crystal & symmetry & system & theory & remark & result \\
\hline
orthorhombic KNp2Se6 & Immm, #71 & Ba_K, substituted fraction x = 1/4 & DFT-PBEsol & doubtful & net spin moment of the cell 25.04 μB \\
Ba2SrB2O6 & R-3m & Y substituting for Sr, 1 in 4 & DFT (LDA) & doubtful & net spin moment of the cell 0.398 μB; largest spin moment on one atom 0.007 μB \\
trigonal F6NaPtRb & P312, #149 & V_F⁰, 27-atom simulation cell & DFT-PBEsol & - & net spin moment of the cell 1 μB; largest spin moment on one atom 0.405 μB \\
monoclinic P2S15Se13Sn12Ti3 & Cm, #8 & pair in the far arrangement & OFR2 & doubtful: the moment doesn't fit the electron count, so bands are partly filled on this k-mesh & net spin moment of the cell 0.751 μB; largest spin moment on one atom 0.072 μB \\
chalcopyrite copper gallium diselenide & - & substitutional vanadium impurity at the Ga site, substituted fraction x = 1/8 & SOGGA & - & net spin moment of the cell 2 μB; largest spin moment on one atom 1.900 μB \\
double perovskite Ca2FeO6Os & - & F_i⁰, 40-atom simulation cell & mBEEF & doubtful: the moment doesn't fit the electron count, so bands are partly filled on this k-mesh & net spin moment of the cell 27.89 μB; largest spin moment on one atom 4.068 μB \\
zircon lutetium orthovanadate & - & P_O, x_P = 4.17% & DFT-PBEsol & - & net spin moment of the cell 1 μB; largest spin moment on one atom 0.323 μB \\
orthorhombic As3Ga5InP3 & Pmm2, #25 & V_P⁰ (next to 3 Ga and 1 In), 24-atom simulation cell & DFT-r2SCAN & doubtful & net spin moment of the cell 0.444 μB; largest spin moment on one atom 0.052 μB \\